crystal, symmetry, case, method, energy change on hydrolysis to give CH4 [eV per H₂O]
CClY, "C2/m, No. 12", anion: C, r2SCAN+rVV10, -3.94